hexagonal Mo1 N2 Ta1 (P-6m2, hexagonal) was studied in PET-OMAD-S (machine-learned potential), where its shear modulus (Hill average) equals 203.6 GPa, its Young's modulus (Hill average) equals 507.9 GPa, its elastic constant C11 equals 525.0 GPa, its elastic constant C12 equals 212.9 GPa, its elastic constant C13 equals 212.2 GPa and its elastic constant C33 equals 716.4 GPa.